LaTiGe in P4/nmm by PBEsol+SOC (remark: doubtful) => net magnetization 0.04 μB/atom
HoFe2B2 in I4/mmm by PBEsol => net magnetization 1.02 μB/atom
MnSeTe in P3m1, 2D slab, thickness of 2 layers by SCAN+rVV10 => net magnetization 1.02 μB/atom
MgMnSi in P4/nmm, (100) slab, thickness t = 9.5 Å by LDA => net magnetization 0.58 μB/atom
Mn2Co3Si in Cmmm, (010) slab, thickness t = 17.9 Å by r²SCAN => net magnetization 1.62 μB/atom
RhNiCu2 in I-4m2, (100) slab, thickness t = 5.5 Å by r²SCAN => net magnetization 0.44 μB/atom
Mg2NiO3 in P-3m1, (11-20) slab, thickness t = 6.0 Å by r²SCAN => net magnetization 0.33 μB/atom
NpS in Fm-3m by r2SCAN+SOC => net magnetization 1.74 μB/atom